crystal; system; functional; remark; result
aqueous cleavage of the Si-N bond of SiCl(OH)2-NHSiH3 (a cluster model of nitride with leftover Cl) by OH⁻ with N(CH3)4⁺; explicit solvation by 3 extra waters, 1 molar etchant in preassociated form, associative channel; ωB97M-V/SMD//B3LYP-D4; this method missed its lab check; "electronic energy of the reactant complex relative to the separated reactants -101.3 kJ/mol; electronic energy of the first transition state relative to the separated reactants (Si-O forms and H transfer) -47.3 kJ/mol; electronic energy of the first intermediate relative to the separated reactants (adduct) -118.6 kJ/mol; electronic energy of the second transition state relative to the separated reactants (H transfer) -42.3 kJ/mol; electronic energy of the second intermediate relative to the separated reactants (adduct) -70.4 kJ/mol; electronic energy of the third transition state relative to the separated reactants (Si-N breaks) -64.3 kJ/mol"
the aqueous cleavage of the Si-O bond of Si(OSiH3)2(OH)-OH (a cluster model of SiO2) by F⁻ with NH4⁺; 3 further explicit waters, etchant at 1 mol/L, its parts already together, associative path; ωB97M-V/SMD//B3LYP-D4; this method missed its lab check; "electronic energy of the reactant complex relative to the separated reactants -54.8 kJ/mol; electronic energy of the first transition state relative to the separated reactants (Si-F forms) -41.8 kJ/mol; electronic energy of the first intermediate relative to the separated reactants (adduct) -55.7 kJ/mol; electronic energy of the second transition state relative to the separated reactants (2 H transfers) 1.2 kJ/mol; electronic energy of the second intermediate relative to the separated reactants (adduct) -14.6 kJ/mol; electronic energy of the third intermediate relative to the separated reactants (adduct) -13.8 kJ/mol"
aqueous cleavage of the Ge-Si bond of GeH2-Si on an edge of a ten-atom cage cut from silicon and capped with H, as on a (100) face, with Si elsewhere (a cluster model of SiGe) by HF2⁻; explicit solvation by 3 extra waters, 1 molar etchant, direct channel, not via an adduct; ωB97M-V/SMD//B3LYP-D4; this method missed its lab check; "electronic energy of the reactant complex relative to the separated reactants -25.0 kJ/mol; electronic energy of the transition state relative to the separated reactants (Ge-F forms, Ge-Si breaks and H transfer) 116.0 kJ/mol; electronic energy of the product complex relative to the separated reactants -21.2 kJ/mol"
Cd–Te bond cleavage in Cd(OH)(H2O)2-TeH (a cluster model of CdTe) by OH⁻ in aqueous solution; reactants plus 3 explicit H2O, etchant conc. 1 M, hydrolysis route; ωB97M-V/SMD//B3LYP-D4; "this method missed its lab check; a structure keeps a stray imaginary mode; includes the metal's uptake of water; the metal may hold too few waters"; "electronic energy of the reactant complex relative to the separated reactants -111.9 kJ/mol; electronic energy of the transition state relative to the separated reactants (Cd-Te breaks) -45.4 kJ/mol; electronic energy of the product complex relative to the separated reactants -49.1 kJ/mol"
the aqueous cleavage of the Ga-O bond of GaCl2(H2O)-OGa(OH)2(H2O) (a cluster model of Ga2O3) by acid hydrolysis with H3O⁺; 3 further explicit waters, etchant at 1 mol/L, hydrolysis; ωB97M-V/SMD//B3LYP-D4; "this method missed its lab check; includes the metal's uptake of water; the metal may hold too few waters; forms with a further bridge, which can be much lower, were left out"; "electronic energy of the reactant complex relative to the separated reactants -106.4 kJ/mol; electronic energy of the transition state relative to the separated reactants (Ga-O breaks) -77.0 kJ/mol; electronic energy of the product complex relative to the separated reactants -95.7 kJ/mol"
aqueous-phase scission of the Si-O linkage by H2F3⁻ in the Si(CH3)2(OH)-OSi(OH)3 cluster representing an organosilicate low-κ dielectric; 3 extra explicit H2O, [etchant] = 1 M, associative pathway; ωB97M-V/SMD//B3LYP-D4; this method missed its lab check; "electronic energy of the reactant complex relative to the separated reactants -75.2 kJ/mol; electronic energy of the first transition state relative to the separated reactants (Si-F forms and H transfer) -8.5 kJ/mol; electronic energy of the intermediate relative to the separated reactants (adduct) -18.1 kJ/mol; electronic energy of the second transition state relative to the separated reactants (Si-O breaks) -17.4 kJ/mol; electronic energy of the product complex relative to the separated reactants -79.0 kJ/mol"
the aqueous cleavage of the Si-O bond of Si(OSiH3)3-OH (a cluster model of SiO2) by water (helped by NH3); 3 further explicit waters, etchant at 1 mol/L, associative path; ωB97M-V/SMD//B3LYP-D4; this method missed its lab check; "electronic energy of the reactant complex relative to the separated reactants -58.5 kJ/mol; electronic energy of the first transition state relative to the separated reactants (Si-O forms) -18.3 kJ/mol; electronic energy of the first intermediate relative to the separated reactants (adduct) -29.1 kJ/mol; electronic energy of the second transition state relative to the separated reactants (H transfer) -27.4 kJ/mol; electronic energy of the second intermediate relative to the separated reactants (adduct) -53.0 kJ/mol; electronic energy of the third transition state relative to the separated reactants (H transfer) -15.1 kJ/mol"
cleavage of the Si–O bond in Si(OH)3-OH by aqueous H3PO4; 4 extra explicit H2O, [etchant] = 1 M, associative pathway; ωB97M-V/SMD//B3LYP-D4; this method missed its lab check; "electronic energy of the reactant complex relative to the separated reactants -51.5 kJ/mol; electronic energy of the first transition state relative to the separated reactants (Si-O forms) -2.9 kJ/mol; electronic energy of the first intermediate relative to the separated reactants (adduct) -10.4 kJ/mol; electronic energy of the second transition state relative to the separated reactants (H transfer) 5.3 kJ/mol; electronic energy of the second intermediate relative to the separated reactants (adduct) -19.9 kJ/mol; electronic energy of the third intermediate relative to the separated reactants (adduct) -21.5 kJ/mol"